Simulation summary

| Formula | Space group | Theory | D<sub>calc</sub> [g/cm³] | avg. NN distance r<sub>NN</sub> [Å] | Lattice constant a [Å] | c [Å] | Average of the 10 shortest interatomic distances from the Na site [Å] | experiment |
|---|---|---|---|---|---|---|---|---|
| NaHS (sodium bisulfide) | I4mm | r²SCAN | 1.665 | 1.732 | 4.034 | 6.868 | 2.905 | NaHS (R-3m): density = 1.79 g/cm³ (given as specific gravity) |